1. bare MgO (100) substrate, N atom (bonded to 2 C and Hf) of intact adsorbed Hf(NMe2)4, adsorbed at a surface density of 0.71 × 10¹⁴ per cm²: PBEsol ΔSCF on r2SCAN+rVV10 geometries (remark: not checked against measurements) N 1s binding energy shift relative to N bonded to 2 C and one Hf in gas-phase TDMAH -1.02 eV
2. C2H3F → C2H3 + F (gas phase), parent molecule: fluoroethylene: PBE0-D3(BJ)//ωB97X-D3(BJ) (remark: not checked against measurements) energy required to break the bond at T = 0 K 5.24 eV
3. gas-phase ion-pair formation e⁻ + AlMe(OSiH3) → Al(OSiH3)⁺ + CH3⁻ + e⁻: r2SCAN-D4//ωB97X-D3(BJ) (remark: not checked against measurements) thermodynamic threshold (T = 0 K) 10.31 eV
4. amorphous oxide of Ga and Zn in the atomic ratio 5:1, O atom (bonded to 2 Ga and 1 Zn; 2.77 Å from the defect) at an O vacancy (charge +2; the missing O was bonded to 3 Ga; nearest metals Ga at 2.3 Å, Ga at 2.3 Å, Ga at 2.6 Å, Ga at 2.8 Å and Ga at 3.5 Å): HSE06 on r2SCAN geometries (remark: such values missed their lab check; a learned potential made the glass) oxygen-17 quadrupolar coupling C_Q 5.46 MHz
5. m-ZrO2 (space group P21/c) with substitutional Al at 6.25% of cation sites and F at 3.12% of anion sites, unstressed, disorder represented by a single Zr30Al2O62F2 quasirandom cell: GGA-PBEsol (remark: not checked against measurements) ε∞ (mean) 5.13
6. clean molybdenum (110) surface, ordered monolayer of the carboxylic acid C9H18O2 (R-COOH → RCOO* + ½ H2, R = octyl), 4.09 molecules per square nanometre, with 2 in the computational cell: rev-vdW-DF2 (remark: this kind of calculation missed its lab check; such tilts were far too large; a carboxylate has bent over, and binds through its carbon too) average cant angle of the tails, measured from the surface normal 46 deg
7. SiF3N(CH3)2(ads) on IrSi(011) (b < a < c setting) with outermost Si layer: rev-vdW-DF2 (remark: this method missed its lab check on binding energies) harmonic-oscillator adsorption free energy at 10 Pa, 200 °C 0.45 eV, harmonic-oscillator adsorption free energy at 10 Pa, 300 °C 0.74 eV, harmonic-oscillator adsorption free energy at 10 Pa, 400 °C 1.02 eV
8. wurtzite AlN with 4.17% Gd on the cation sublattice, unstressed, disorder represented by a single Al46Gd2N48 quasirandom cell: r2SCAN+rVV10 ρ 3.617 g/cm³, ω_eff,⊥ of the polar phonons (⊥ c) 654 cm-1, effective IR-active phonon frequency for E ∥ c 596 cm-1
9. amorphous In-Ga oxide (In:Ga = 1:1), O atom (bonded to 2 In and 1 Ga; 2.80 Å from the defect) at an O vacancy (charge +2; the missing O was bonded to 2 In and 1 Ga; nearest metals In at 2.2 Å, In at 2.2 Å, Ga at 2.3 Å, Ga at 3.5 Å and Ga at 3.5 Å): HSE06 on r2SCAN geometries (remark: such values missed their lab check; a learned potential made the glass) oxygen-17 quadrupolar coupling C_Q 6.18 MHz
10. gas-phase ligand exchange between IrF6 and SiCl4 to form IrClF5 and SiCl3F: transition-state theory with Eckart tunneling on ωB97M-V//ωB97X-D3(BJ) (remark: not checked against measurements; strong spin-orbit coupling is left out) common logarithm of the limiting high-pressure reaction probability per collision at 100 °C -18.2, common logarithm of the limiting high-pressure reaction probability per collision at 200 °C -15.2, common logarithm of the limiting high-pressure reaction probability per collision at 300 °C -13.2, common logarithm of the limiting high-pressure reaction probability per collision at 400 °C -11.7
11. CoSi2 (space group Fm-3m, cubic), freestanding 1.77 nm (100) film, 13 atomic layers thick, Si-terminated top and bottom, current in the [001] direction at 300 K: r²SCAN (remark: not checked against measurements) ballistic Landauer conductance per width 20.2 G₀/nm, area-specific ballistic conductance G_bal/A 0.884 ×10¹⁵ S/m², ballistic conductance per unit area normalised by its bulk value 1.12, CRTA conductivity divided by the bulk value at identical τ 0.944
12. the gas-phase dissociative ionization e⁻ + [LiBr]2 → LiBr⁺ + LiBr + 2 e⁻: PBE0-D3(BJ)//ωB97X-D3(BJ) (remark: not checked against measurements) thermodynamic threshold (T = 0 K) 11.09 eV
13. gas-phase ion-pair formation e⁻ + ZnCl(OPh) → ZnCl⁻ + OPh⁺ + e⁻: PBE0-D3(BJ)//ωB97X-D3(BJ) (remark: not checked against measurements) thermodynamic threshold (T = 0 K) 9.39 eV
14. individual Ga atom on a free-standing 1H-WS2 membrane with a defect cut from its upper face by removing one W and three S atoms bonded to it: RPBE on r2SCAN+rVV10 geometries (remark: not checked against measurements; leaving the opening costs more) activation energy for penetration of the sheet from its lowest-energy site 0.85 eV
15. Al-doped rutile TiO2 with 4 Al replacing Ti and 2 O vacancies per 16 formula units, lowest arrangement found, stress-free, space group C2/m, the ideal rutile cell's axes a ≤ b, single domain at 0 K and fixed strain: GGA-PBEsol (remark: the same calculation in r2SCAN+rVV10 missed its lab check; undoped rutile TiO2 comes out much too soft) lowest eigenvalue of ε(0) 17.7, second-largest principal static dielectric constant 25.8, static dielectric constant εs (largest principal component) 50.9
16. WCl5 on hydroxylated hexagonal La2O3(0001) at 10.0 OH nm⁻², 0.83 intact molecules per nm²: ωB97M-V//r2SCAN+rVV10 (remark: not checked against measurements; one of several forms of this termination; the surface is metastable, as it has a lower form; a bond of the surface opens) adsorption energy E_ads (negative = exothermic) -4.88 eV
17. C (space group Fd-3m, cubic), Hf on a lattice site, charge-neutral: HSE06 (partly with r2SCAN force constants) + T-matrix and Boltzmann transport (remark: the same calculation in r2SCAN missed its lab check; rough, as it's largely extrapolated to long waves; from a small supercell, whose images affect the defect strongly) phononic thermal conductivity at 300 K with 1 × 10²¹ defects per cubic centimetre 77.8 W m-1 K-1
18. clean Si(111)-(2×2) with adatoms, reaction SiH4(g) → SiH3* + H* (dissociative adsorption; SiH3 goes to the Si rest atom and H to the Si adatom) at an adatom and the nearest rest atom (bare Si and bare Si), lateral cell area of 1.54 nm²: r2SCAN+rVV10 length of the newly formed Si-Si bond in the product 2.34 angstrom, interatomic distance of the newly created H-Si bond in the reaction product 1.50 angstrom
19. SiCl3(ads) on PtSi(011) (b < a < c setting) with outermost Si layer: rev-vdW-DF2 shortest Si-Si bond length at the adsorbate/surface interface 2.35 angstrom, d(Cl–Si) in the adsorbate 2.06 angstrom
20. wurtzite GaN with Mg on 12.5% of the cation sites and compensating vacancies on 4.17% of the N sites, stress-free, one quasi-random Ga42Mg6N46 cell, lowest unconstrained path found for polarization reversal in 48 formula units: r2SCAN+rVV10 transition-state cell volume normalized per cation site 23.76 Å3, (c/a)_TS 1.639, calculated Eg (at the transition state) 0.78 eV
21. a-SiOₓ (x = 1.5, Si44O66 model), reaction Si-Si + H2O → Si-OH + H-Si of one molecule with one Si-Si bond, cleaving one typical 2.31 Å bond, attacked Si center with 1 O and 3 Si ligands, leaving Si with 3 O and 1 Si, angles to the bond at the leaving atom 105°, 111° and 116°: transition-state theory on r2SCAN+rVV10 (remark: not checked against measurements; the glass is a bond-switching model; other bonds change too; may be several orders of magnitude too high; no tunnelling or back reaction) lg k at 25 °C (rate constant k in s⁻¹, reactant molecule already beside the bond) -27.7, log₁₀ k_eff (effective rate per bond in s⁻¹, equilibrium with 1 bar gas, 25 °C) -27.7
22. polar orthorhombic (Pca21) HfO2 with Ca on 3.12% of the cation sites and compensating vacancies on 1.56% of the O sites, (001) film at -3% biaxial strain, one quasi-random Hf31CaO63 cell, uniform polarization reversal with the polar and spacer layers swapping roles: r2SCAN+rVV10 (remark: not checked against measurements) polarization reversal barrier 84.6 meV per formula unit, ΔE between final and initial polarization states, E_final − E_initial, with dopants kept on their original sites 26.9 meV per formula unit, ½ΔP on switching, c-axis component 58.9 μC cm⁻²
23. pristine Cu(111), reaction RuO4 → RuO3* + O* at a full inhibitor layer of pivalic acid (bound by tBuCOOH → C5H9O2* + ½ H2; 3.4 per nm²), slab cell with a surface area of 1.48 nm²: optB88-vdW//r2SCAN+rVV10 (remark: not checked against measurements; from a constrained structure, not a true saddle; the inhibitors move aside, over an unknown barrier) apparent activation energy relative to the separated reactants -1.62 eV, surface reaction barrier starting from the adsorbed state 0.88 eV, increase in TS energy caused by the inhibitor, relative to the uninhibited surface, each at its best site 0.28 eV
24. gaseous MeSH⁺, doublet, cation of: methanethiol: ωB97X-D3(BJ) zero-point vibrational energy 1.232 eV, lowest normal-mode frequency (harmonic) 221 cm-1, ω_max (harmonic) 3197 cm-1
25. amorphous Si3N4 with 4.3×10¹⁴ cm⁻² NH2 and 4.3×10¹⁴ cm⁻² NH, p-toluidine adsorbed, slab cell with a surface area of 1.16 nm²: transition-state theory on HSE06-D3(BJ)//r2SCAN+rVV10 (remark: not checked against measurements; one patch of a glass that a learned potential made; the slab has a lower form) Arrhenius activation energy of molecular desorption at 250 °C 0.88 eV, log10 of the first-order rate constant for molecular desorption in s⁻¹ at 150 °C 7.4, log10 of the first-order rate constant for molecular desorption in s⁻¹ at 250 °C 9.5, log10 of the first-order rate constant for molecular desorption in s⁻¹ at 350 °C 10.8, log10 of the first-order rate constant for molecular desorption in s⁻¹ at 450 °C 11.8
26. reaction Al(CH3CH(CH2)CH3)3* + Ti(N(CH3)2)2Cl2* → Al(CH3CH(CH2)CH3)3Cl* + Ti(N(CH3)2)2Cl* on Al-terminated γ-TiAl(110): harmonic transition-state theory on RPBE//rev-vdW-DF2 log10 of the forward rate constant in site⁻¹ s⁻¹ at 200 °C and unit coverages 10.5, log10 of the forward rate constant in site⁻¹ s⁻¹ at 300 °C and unit coverages 11.2, log10 of the forward rate constant in site⁻¹ s⁻¹ at 400 °C and unit coverages 11.6, log10(k_rev/s⁻¹) at 300 °C, per site at unit coverages 5.4
27. silicon oxycarbide (amorphous, 9 at% C, 0 at% H, model formula Si42C10O64), reaction Si-C + NH3 → Si-NH2 + H-C of one molecule with one Si-C bond, at one bond of length 1.94 Å chosen for a low saddle-point energy, nearest neighbours 3 O and 1 C for the attacked Si and 4 Si for the leaving C (at 106°, 110° and 114° relative to the bond): PBE0-D3(BJ) on r2SCAN+rVV10 geometries (remark: barely checked against measurements; the glass is a bond-switching model; probably about 0.2 eV too low, to judge by coupled cluster on molecules) energy of the activated complex relative to the free gas and the bare glass 0.19 eV, E_act with respect to the molecule's most favorable state next to the bond 0.93 eV
28. substitutional Ge on one Si site 0.6 Å below the Si-terminated C54-TiSi2(111) surface, c > b > a cell setting: RPBE on rescaled rev-vdW-DF2 geometries (remark: the same calculation in rev-vdW-DF2 missed its lab check on pure metals; the clean surface is partly reconstructed) substitutional energy of Ge at the Si site (μ_Ge and μ_Si from the pure solids) -0.06 eV, seg. energy (ref. like site at depth 4.4 Å, negative favors this site) -0.41 eV
29. clean surface of InGaZnO4 in the amorphous phase, C atom (bonded to 3 H and C) of intact adsorbed EtOH, adsorbed at a surface density of 0.86 × 10¹⁴ per cm²: r2SCAN on r2SCAN+rVV10 geometries (remark: one small patch, and a learned potential made the glass) ground-state partial charge on C from Bader analysis 0.00 e, QTAIM charge of C in the presence of the core hole, including the hole's charge -1.12 e, Bader electron gain ΔN of the adsorbate in response to core ionization (overestimates the transferred charge) 0.10
30. Si0.5Ge0.5(100)-(2×1), with one H on each dimer atom, reaction Si-H* + ZrCl4 → Si-ZrCl3* + HCl (ligand exchange on a hydrogen-ended surface), 1.22 nm² cell: rev-vdW-DF2//r2SCAN+rVV10 (remark: not checked against measurements; one random arrangement of the alloy) reactant adsorption energy (negative if bound) -0.45 eV, E_rxn (separated products vs. separated reactants) 1.29 eV, energy change from separated reactants to products still adsorbed on the surface 0.92 eV, energy cost of desorbing the gaseous product from the surface 0.37 eV
31. Si–O bond cleavage in SiF3-OSi(OH)F2 (a cluster model of SiO2) by H3PO4 in aqueous solution, 3 additional explicit water molecules, 1 M etchant, associative mechanism: ωB97M-V/SMD//B3LYP-D4 (remark: this method missed its lab check) relative Gibbs energy of the pre-reactive complex (25 °C, separated reactants as zero) 2.7 kJ mol⁻¹, Gibbs energy change from the separated reactants to the first intermediate (adduct) at 25 °C -11.9 kJ mol⁻¹, ΔG_TS2 relative to the free reactants (Si-O bond forming, T = 25 °C) 12.2 kJ mol⁻¹, G(INT2, adduct) − G(separated reactants) at 25 °C 8.9 kJ mol⁻¹, ΔG(TS3, Si–O cleavage + H transfer) vs. separated reactants at 25 °C 35.7 kJ mol⁻¹, Gibbs energy ΔG of the post-reactive complex relative to the reactants at infinite separation (25 °C) 22.3 kJ mol⁻¹
32. pristine Ru(0001), reaction HfCp(NMe2)3 → Hf(C5H5)(NMe2)2* + NMe2* (HfCp(NMe2)3 = (cyclopentadienyl)tris(dimethylamido)hafnium) at a full inhibitor layer of 2,2,6,6-tetramethyl-3,5-heptanedione (enol) (bound by Hthd → C11H19O2* + ½ H2; 1.9 per nm²), 1.57 nm² surface unit cell, gas-phase pressure of 10 Pa: transition-state theory on r2SCAN+rVV10 (remark: not checked against measurements; from a constrained structure, not a true saddle; the final products' energy is unknown; the inhibitors move aside, over an unknown barrier; with estimated vibrations) log10(r_net / s⁻¹) per site at 150 °C, competing reactions neglected -51.0, log10(r_net / s⁻¹) per site at 250 °C, competing reactions neglected -42.6, log10(r_net / s⁻¹) per site at 350 °C, competing reactions neglected -36.9